Computed values

BeTe (space group F-43m), +0.5% biaxial strain in the (111) plane
functional: DFT (r2SCAN)
energy difference ΔE with respect to the unstrained lattice: 0.497 meV per atom
average in-plane normal stress (+ tensile, − compressive): 0.712 GPa

monoclinic LuAc3O4Se2 (space group Cm, #8)
functional: hybrid DFT (HSE06)
calculated bandgap: 3.07 eV